Simulation summary

NSc2Ti [Immm, #71] by AM05 (remark: doubtful: it includes the strain energy of another functional's geometry) -> E_form -0.97 eV/atom
AlB2-type ZrB2 [P6/mmm] by TM -> E_form -1.11 eV/atom [experiment: formation enthalpy -322.6 kJ/mol, or -1.115 eV/atom (C32, 298 K)]
Sc7InN8 [Cmmm] by r²SCAN -> E_form -1.90 eV/atom
IrZr2 [I4/mcm, #140] by GAM -> E_form -0.44 eV/atom